First-principles data

We ran transition-state theory on HSE06-D3(BJ)//r2SCAN+rVV10 on the reaction O-H* + GaMe3 → O-GaMe2* + CH4 (GaMe3 = trimethylgallium) at a full inhibitor layer of (dimethylamino)trimethylsilane (bound by SiMe3(NMe2) + H* → SiC3H9* + C2H7N; 2.5 per nm²) on amorphous HfO2 surface bearing 6.7 OH groups per nm² (1.19 nm² cell, gas at 10 Pa) (remark: not checked against measurements; one patch of a glass that a learned potential made; with estimated vibrations) and found that its Arrhenius activation energy of the reaction from the adsorbed state (250 °C) is 0.66 eV, its log10 of the rate constant of the reaction from the adsorbed state in s⁻¹ (250 °C) is 6.8, its log10 of the reverse rate constant in s⁻¹ (250 °C) is -4.0 and its log10 of the reaction probability per collision (250 °C) is -5.8. We ran optB88-vdW//r2SCAN+rVV10 on trimethylgallium adsorbed on a full inhibitor layer of butanethiol (bound by BuSH → C4H9S* + ½ H2; 5.6 per nm²), less one molecule per cell, on bare TiN(100) (1.78 nm² cell) (remark: not checked against measurements; the reference layer relaxed to a lower form) and found that its molecular adsorption energy (negative if bound) is -0.54 eV. We ran transition-state theory on r2SCAN+rVV10 on the reaction O-[C3H9Si]* + Hf(NMe2)4 → O-Hf(NMe2)3* + [C3H9Si]NMe2 (Hf(NMe2)4 = tetrakis(dimethylamido)hafnium) at a full inhibitor layer of (dimethylamino)trimethylsilane (bound by SiMe3(NMe2) + H* → SiC3H9* + C2H7N; 3.4 per nm²) on OH- and H-passivated Si(100)-(2×1) with one of each on every dimer and the OH groups lined up on a single side of the row (1.18 nm² cell, gas at 10 Pa) (remark: not checked against measurements; from a constrained structure, not a true saddle; with estimated vibrations) and found that its Arrhenius activation energy of the reaction from the adsorbed state (250 °C) is 4.36 eV, its log10 of the rate constant of the reaction from the adsorbed state in s⁻¹ (250 °C) is -32.1 and its log10 of the reaction probability per collision (250 °C) is -46.6. When tris(dimethylamino)silane adsorbed on a full inhibitor layer of butanethiol (bound by BuSH → C4H9S* + ½ H2; 6.1 per nm²) on clean (111) surface of copper (1.48 nm² cell, gas at 10 Pa) is calculated with transition-state theory on r2SCAN+rVV10 (remark: not checked against measurements; with estimated vibrations), the log10 of the equilibrium fractional coverage by the intact molecule, ignoring reactions (250 °C) is -11.0.